{"formula": "Cs₃LaLu₂S₆", "sg": "C2/m", "xc": "AM05", "remark": "doubtful: it includes the strain energy of another functional's geometry", "energy of mixing from CsLuS2 and CsLaS2 in the R-3m structure [meV/atom]": 11.04}
{"formula": "Cs3La2LuS6", "sg": "C2/m", "xc": "AM05", "remark": "doubtful: it includes the strain energy of another functional's geometry", "energy of mixing from CsLuS2 and CsLaS2 in the R-3m structure [meV/atom]": 11.14}